Q: What does r2SCAN+rVV10 give for Li2(HF)2(HF2)2·H2O [C2] (orbitals: F H Li O)?
A: The monolayer CBM O(p) fraction is 0.0 %.